We ran DFT-LDA on Ir6SiGe (I-42m) (remark: doubtful: it includes the strain energy of another functional's geometry) and found that its formation energy referenced to the I4/mcm phases of Ir3Si and Ir3Ge is 3.141 meV atom⁻¹.